Computed values

ordered Ga0.25Al0.75As (I-42m), neutral Ga_Al (site 2 of 2), 32-atom supercell
functional: HSE06
theoretical occupied-unoccupied gap: 2.062 eV

ordered Al0.25In0.75N (Pm-3m)
functional: SevenNet-0 (machine-learned potential)
Hill shear modulus: 88.61 GPa
modulus of elasticity (Hill average): 231.6 GPa
Hill-averaged Poisson ratio: 0.307
polycrystalline P-wave velocity: 6.609 km s⁻¹
transverse sound velocity v_t of the polycrystalline aggregate: 3.489 km s⁻¹
Debye temperature derived from elastic moduli: 504.6 K